Computed values

| Compound | Symmetry | Functional | Enthalpy of formation [eV/atom] |
|---|---|---|---|
| HfZr$_2$Ni | No. 123 | SevenNet-0 (machine-learned potential) | -0.17 |